{"formula": "Te-Si-Ge glass (20 at.% Si and 16 at.% Ge, balance Te)", "xc": "r²SCAN", "remark": "a learned potential made the glass", "low-frequency dielectric constant": 16.7}
{"formula": "aluminum silicon hafnium oxide glass (Al0.47Si0.31Hf0.22O1.765)", "xc": "r²SCAN+rVV10", "remark": "a learned potential made the glass", "density [g/cm³]": 4.458, "Young modulus [GPa]": 119, "average number of nearest neighbors per cation": 4.75, "mean bond length [Å]": 1.846, "formation energy per atom [eV atom⁻¹]": -3.22}
{"formula": "Si-Al-O glass (cation ratio Si:Al = 83:17)", "xc": "a learned potential", "density [g/cm³]": 2.255, "number density [atoms/nm³]": 67.63, "coordination number averaged over all cations": 4.01}
{"formula": "amorphous In47Zn32Si13Sn8 oxide", "xc": "r²SCAN", "remark": "a learned potential made the glass", "low-frequency dielectric constant": 13.9}